* a-In-Ga-O (cation ratio In:Ga = 2:1), O atom (bonded to 4 In; 3.98 Å from the defect) at interstitial H (charge -1; as a hydroxyl; nearest metals In at 2.5 Å, In at 2.7 Å, In at 2.7 Å, In at 2.7 Å and In at 2.8 Å): LAK on r2SCAN geometries (remark: such values missed their lab check; a learned potential made the glass; metals trap two of the electrons, and in HSE06 such forms are almost never as stable as charge +1; includes a lasting rearrangement of the glass) quadrupole coupling C_Q of ¹⁷O 2.00 MHz